{"formula": "SiH2N(C(CH3)(NCH3))(CH3) adsorbed on Cu(111)", "xc": "rev-vdW-DF2", "nearest surface Cu distance from adsorbate N [Å]": 2.07, "nearest surface Cu distance from adsorbate Si [Å]": 2.41, "longest C–N bond in the adsorbed species [Å]": 1.47, "d(C–C) in the adsorbate [Å]": 1.51, "N-Si bond length of the adsorbed species [Å]": 1.82, "Si-H bond length of the adsorbed species [Å]": 1.50}
{"formula": "SiH3(NMe2) adsorbed on bare Cu2O(111)", "case": "coverage 0.81 × 10¹⁴ cm⁻², molecular state", "xc": "r2SCAN+rVV10", "remark": "at best metastable, as a reacted form is lower in r2SCAN+rVV10", "minimum N-Cu distance between adsorbate N and surface Cu [Å]": 1.95, "maximum adsorption-induced Si–N bond length change [Å]": 0.079, "maximum adsorption-induced C–N bond length change [Å]": 0.041}